Calculated properties

ZnHg3Te4 (R3m)
functional: DFT (r2SCAN)
remark: without LO-TO splitting
highest Γ-point phonon frequency: 176 1/cm

WPdNi$_4$ (F$\bar{4}$3m)
functional: PET-OMat-S (machine-learned potential)
remark: without LO-TO splitting
highest Γ-point phonon frequency: 436 1/cm

D022 TaPd$_3$ (I4/mmm), +3% biaxial (001) strain at constant perpendicular cell length
functional: DFT (PBEsol)
remark: without LO-TO splitting
highest Γ-point phonon frequency: 184 1/cm

In2SSeTe (Cc, #9)
functional: DFT (r2SCAN)
remark: without LO-TO splitting
highest Γ-point phonon frequency: 318 1/cm

niobium diphosphide (C2/m), (001)-plane biaxial strain: -1%
functional: DFT (r2SCAN)
remark: without LO-TO splitting
highest Γ-point phonon frequency: 445 1/cm

InGaO$_3$ (R3c), (0001)-plane biaxial strain: -0.75%
functional: DFT (PBEsol)
remark: without LO-TO splitting
highest Γ-point phonon frequency: 642 1/cm

magnesium hexafluorotitanate (Fm$\bar{3}$m)
functional: DFT (PBEsol)
remark: without LO-TO splitting
highest Γ-point phonon frequency: 666 1/cm

ZrMoW$_4$ (F$\bar{4}$3m)
functional: PET-OMAD-S (machine-learned potential)
remark: without LO-TO splitting
highest Γ-point phonon frequency: 289 1/cm

RbLiZn3O4 (Cm)
functional: DFT (PBEsol)
remark: without LO-TO splitting
highest Γ-point phonon frequency: 612 1/cm

silver dicyanamide (Pnma), +2% biaxial (001) strain at constant perpendicular cell length
functional: DFT (r2SCAN)
remark: without LO-TO splitting
highest Γ-point phonon frequency: 2352 1/cm

cesium hexachloroantimonate (R$\bar{3}$)
functional: DFT-LDA
remark: without LO-TO splitting
highest Γ-point phonon frequency: 317 1/cm

Ti$_3$Fe$_2$Zn (P4/mmm), at 7.5 GPa
functional: HSEsol
remark: without LO-TO splitting
highest Γ-point phonon frequency: 395 1/cm